Calculated properties

## Sn2Ge3SSe4 [R3m], biaxially strained by +2.4% in the (10-10) plane
DFT (PBEsol) results
average volume per atom: 23.8 Å3/atom

## TaPt7 [I4/mmm]
PET-OMat-S (machine-learned potential) results
average volume per atom: 15.8 Å3/atom